Calculations on an O atom (bonded to 1 In and 3 Ga at 1.94 to 2.28 Å) in amorphous indium gallium zinc oxide with an atomic ratio of In:Ga:Zn = 1:4:1 (defect-free, quenched sample 2) with r²SCAN (remark: such values missed their lab check; a learned potential made the glass) yield a ¹⁷O C_Q of 1.52 MHz and a quadrupolar asymmetry of 0.09. With r²SCAN, we obtain for an O atom (bonded to 2 In and 2 Zn at 1.95 to 2.22 Å) in amorphous ternary oxide containing indium and zinc in a mole ratio of 1 to 1 (defect-free, quenched sample 1) (remark: such values missed their lab check; a learned potential made the glass) a ¹⁷O C_Q of 2.83 MHz and a quadrupolar asymmetry of 0.47. With r2SCAN on r2SCAN+rVV10 geometries, we obtain for a B atom (bonded to 3 F, and to O of the surface) of intact adsorbed BF3 on OH- and H-passivated Si(100)-2×1 (one of each per dimer, OH lining one side of the row and H the other) (coverage 0.85 per nm²) an initial-state Bader charge of B (no core hole) of 2.46 e, a Bader charge of B with the core hole (hole charge included) of 2.33 e and an adsorbate Bader electron gain in the core-hole state (overstates charge transfer) of 0.40. With HSE06 on r2SCAN geometries, we obtain for an In atom (bonded to 5 O; 2.98 Å from the defect) at interstitial H (charge -1; as a hydroxyl; nearest metals In at 2.6 Å, In at 2.6 Å, In at 2.8 Å, In at 2.9 Å and In at 3.0 Å) in amorphous indium gallium zinc oxide with an atomic ratio of In:Ga:Zn = 10:1:1 (remark: such values missed their lab check, which had only other elements; a learned potential made the glass; it may ionize in a larger cell; metals trap two of the electrons, and in HSE06 such forms are almost never as stable as charge +1; includes a lasting rearrangement of the glass) a ¹¹⁵In nuclear quadrupole coupling constant (C_Q) of 242 MHz.